Computed values

1. PbS (space group No. 225), 1/2[1-10](111) slip: r2SCAN (remark: not checked against measurements; the crystal is soft or unstable, so it depends on the cell's height) unstable stacking energy, atoms relaxed laterally as well as along the fault normal 324 mJ/m², position of the unstable stacking fault as a fraction of the slip vector (normal and lateral relaxation) 0.38